First-principles data

| Formula | Case | Theory | Remark | ΔEB(Hf 4f7/2) relative to the substrate line [eV] |
|---|---|---|---|---|
| hydroxylated (001) surface of monoclinic HfO₂ with 7.6 bridging OH groups per nm² | surface Hf atom (bonded to 6 O, and to N of the adsorbate; 1.1 Å below the adsorbate-free surface's top heavy atom) beside reacted Sn(NMe2)4 (turned into C8H25N4Sn (with H from the slab, on Hf and O)), coverage 0.95 per nm² | PBEsol ΔSCF on r²SCAN+rVV10 geometries | its lab check passed, but had no case like this; other products may be lower; less sure for a transition metal in a compound | 0.03 |